With transition-state theory on r²SCAN+rVV10, we obtain for the reaction O-H* + AlCl3 → O-AlCl2* + HCl on methylated amorphous SiO$_2$ with 2.8 Si-CH$_3$/nm² and 1.4 OH/nm² (model of SiOCH) (1.45 nm² cell, gas at 10 Pa) (remark: not checked against measurements; one patch of a glass that a learned potential made; the slab may have a lower form) an Arrhenius activation energy for product desorption into the gas phase at 250 °C of 0.46 eV, a log10(ν$_{des}$ / s⁻¹) of the gaseous product at 250 °C of 15.6 and a log10 of the desorption rate constant of the gaseous product in s⁻¹ at 250 °C of 11.2.